formula & system & functional & remark & trap energy above the monoclinic HfO$_2$ valence band, 0/-1 transition [eV] \\
\hline
V_O near the interface of m-HfO$_2$ (001) over amorphous SiO$_2$ & site in the amorphous SiO$_2$ film, 0.6 Å off interface 2, bonds to 1 hafnium and 1 silicon & HISS & one site in one model; the same calculation in HSE06 missed its lab check & 6.03 \\